Q: What does r2SCAN give for tetragonal hafnium(IV) oxide (100) (5.3 Å film) (remark: doubtful: the cell's symmetry or starting geometry may have kept it from a lower structure)?
A: The ionization potential is 4.92 eV.

Task: estimate the r2SCAN+SOC result for Mg3La2Pd2 (#12) (remark: doubtful: it includes the strain energy of another functional's geometry).
Answer: formation energy from the elements -0.56 eV/atom